Simulation summary

HSE06 run on orthorhombic Li₃Zn₃PS₃ (space group Cmc2₁) finished: magnetization M = 0.00 μB per atom